First-principles data

orthorhombic Cu2MgSiSe2S2 (No. 31), temperature: 600, bands: hse06, carriers: holes, doping: 19 | r²SCAN's bands fitted to HSE06's (with spin-orbit coupling) | HSE06+SOC band gap of the bands used: 2.41 eV